| Formula | Space group | Case | Theory | Result |
|---|---|---|---|---|
| trigonal NaLiMnS2 | P3m1 | - | r²SCAN | mass per unit volume 2.62 g/cm³; energy relative to competing phases -17 meV/atom; crystal binding energy relative to isolated atoms 3.69 eV atom⁻¹ |
| LiCaNiH6 | F-43m | no spin | r²SCAN | mean atomic volume 9 Å³/atom |
| RbAgHfTe3 | Cmcm | - | r2SCAN+rVV10 | mass per unit volume 6.72 g/cm³; energy relative to competing phases 41 meV/atom; crystal binding energy relative to isolated atoms 3.90 eV atom⁻¹ |
| orthorhombic BBO | Pbcn | - | DD-r2SCANH with spin-orbit coupling | difference between the lowest direct and fundamental band gaps (E_dir − Eg) in DD-r2SCANH 0.04 eV |